Within r2SCAN meta-GGA, Au₃Zn (space group #187) is found to have a density of 16.24 g/cm³, a mean nearest-neighbor separation of 2.738 angstrom, a lattice constant a of 2.943 angstrom, a length of lattice vector c of 8.947 angstrom and an average of the 12 shortest interatomic distances from the Au site of 2.900 angstrom.
BTaW (space group #63) was studied in PET-MAD-S 1.6 (machine-learned potential), where its formation energy per atom equals -0.58 eV per atom.
Within DFT-LDA, BrFOSn₂ (space group #67) (+1.8% shear strain between [010] and [001]) is found to have a theoretical minimum direct band gap of 1.676 eV.
CdHg₂STe₃Zn (space group #38) was studied in Stillinger-Weber (force field), where its G_VRH equals 16.52 GPa, its aggregate Young's modulus Y (VRH) equals 44.55 GPa, its max. Γ phonon freq. (computed cell) equals 380.7 1/cm, its alloy formation enthalpy from the Amm2 parent compounds Cd₃ZnSTe₃ and Hg₃ZnSTe₃ equals 3.774 meV atom⁻¹, its VRH Poisson's ratio equals 0.348 and its longitudinal sound velocity vl (polycrystalline) equals 3.201 km/s.
Ni₂Sn (space group #129) was studied in GGA-PBEsol, where its volume equals 14.0 A^3/atom.
Within HSE06 hybrid DFT, Sc2HfGa (space group P4/mmm) is found to have a theoretical band-gap energy of 0.00 eV.
Cd5NiO6 (space group C2/m) was studied in HSE06 hybrid DFT, where its volume equals 12.4 A^3/atom.
Within rev-vdW-DF2, HTaTe₂ (space group #160) is found to have a G_VRH of 29.26 GPa, an aggregate Young's modulus Y (VRH) of 71.42 GPa, a C11 of 153.8 GPa, a C12 of 38.81 GPa and a C13 of 11.32 GPa.